Simulation summary

1. Al2RuTi (P4/mmm): PET-OMAD-S (machine-learned potential) (remark: without LO-TO splitting) highest-frequency Γ mode without LO–TO splitting 339 cm^-1
2. cubic mercuric telluride (F-43m), +1% uniaxial strain along [111]: PET-OMAD-S+D3(BJ) (machine-learned potential) lowest ω_opt(Γ) (< 0 if imaginary) 118.5 cm^-1
3. AgAl2CoLa (P4/mmm): LDA formation enthalpy -0.3 eV/atom
4. CaMgN2Rh2 (Fmmm): HSE atomic volume 14 Å^3/atom
5. Li2S4ScY (P2/m): BLYP atomic volume 20 Å^3/atom
6. CsNa2RbSe2 (P4mm): PET-OMat-S+D3(BJ) (machine-learned potential) bulk modulus B 20 GPa
7. ZnMg3SeTe3 (Pmm2): r²SCAN atomic volume 31 Å^3/atom
8. Se3SiZn (R-3): GGA-PBEsol orientationally averaged effective hole mass (harmonic average) 0.333 m_e, Hill shear modulus 18.20 GPa, Young's modulus (Voigt–Reuss–Hill average) 47.14 GPa, C11 151.0 GPa, C12 58.29 GPa
9. BaP4Pd2 (I4/mmm): HSE (remark: without LO-TO splitting) highest-frequency Γ mode without LO–TO splitting 497 cm^-1
10. ZrN (P-62m): PET-OMAD-S (machine-learned potential) (remark: without LO-TO splitting) highest-frequency Γ mode without LO–TO splitting 654 cm^-1
11. TmZn2 (Imma): HSEsol calculated electronic band gap 0.0 eV
12. Fe3Ge (Fm-3m), +2.4% uniaxial strain along [111]: HSE (remark: without LO-TO splitting) highest-frequency Γ mode without LO–TO splitting 262 cm^-1
13. Cu2O2Sr (I4_1/amd), -0.8% uniaxial strain along [110]: r²SCAN static dielectric constant ε_0 13
14. BeFH (I2_12_12_1), -2% biaxial strain in the (100) plane: r²SCAN maximum first-shell F–neighbour separation r_max 1.544 angstrom, strain component in the direction normal to (100) 0.049 %
15. Rb4STe (R-3m): HSE calculated electronic band gap 2.6 eV
16. AuLiO2 (Cmcm): PBEsol+D3(BJ) atomic volume 12 Å^3/atom